Calculated properties

Within RPBE, CuSn2Sb3 (Cc) (remark: +0.27 eV on another face) is found to have an O adsorption energy (RPBE) of 0.49 eV.

A (110)-oriented surface of Li6ZnGa2 (Cmcm) was studied in RPBE, where its O adsorption energy (RPBE) equals -1.63 eV.

Within RPBE, a (111)-oriented surface of PtGaSn (F-43m) is found to have an O adsorption energy (RPBE) of 1.23 eV.

A (001)-oriented surface of Cd2SnAs4 (Pnma) was studied in RPBE, where its O adsorption energy (RPBE) equals 1.17 eV, its CO adsorption energy (RPBE) equals -0.03 eV and its O adsorption energy minus CO adsorption energy (RPBE) equals 1.20 eV.

Within RPBE, a (001)-oriented surface of BaCu9Sn4 (I4/mcm) is found to have an O adsorption energy (RPBE) of 0.407 eV, an OOH adsorption energy (RPBE) of 2.74 eV and an O adsorption energy minus OOH adsorption energy (RPBE) of -2.33 eV.

The (11-20) surface of ZnAlAsSe (R3m) was studied in RPBE, where its O adsorption energy (RPBE) equals 0.20 eV, its CO adsorption energy (RPBE) equals -0.33 eV and its O adsorption energy minus CO adsorption energy (RPBE) equals 0.53 eV.

A (31-2)-oriented surface of Fe4AlGe (C2/m) was studied in RPBE, where its O adsorption energy (RPBE) equals -0.549 eV.

The (110) surface of Heusler Ni2MnSn (Fm-3m) was studied in RPBE, where its O adsorption energy (RPBE) equals 0.05 eV.

The (103) surface of CeNi2Si2 (I4/mmm) was studied in RPBE, where its O adsorption energy (RPBE) equals -1.837 eV, its OOH adsorption energy (RPBE) equals 2.53 eV and its O adsorption energy minus OOH adsorption energy (RPBE) equals -4.36 eV.

A (010)-oriented surface of FeCo6 (C2/m) was studied in RPBE, where its O adsorption energy (RPBE) equals -0.19 eV, its C adsorption energy (RPBE) equals 1.47 eV and its RPBE adsorption energy difference E_ads(C) − E_ads(O) equals 1.654 eV.

ScNb4C4 (I4/m) was studied in RPBE (remark: −2.76 eV on another face), where its O adsorption energy (RPBE) equals -1.858 eV.

Within RPBE, a (110)-oriented surface of Ti2TaMo2 (I4/mmm) (slab: large) is found to have an O adsorption energy (RPBE) of -2.331 eV.